First-principles data

At the HSE06 on r²SCAN geometries level, a Ga atom (bonded to 4 O; 2.66 Å from the defect) at interstitial H (charge -1; as H on metal; nearest metals Zn at 1.7 Å, Zn at 1.9 Å, In at 2.2 Å, Ga at 2.7 Å and Ga at 3.1 Å) in amorphous InGaZnO4 quenched at 3 K/ps (remark: such values missed their lab check; a learned potential made the glass; usually not the lowest form at this charge; includes a lasting rearrangement of the glass) shows a nuclear quadrupole coupling constant C_Q of ⁷¹Ga of 12.7 MHz.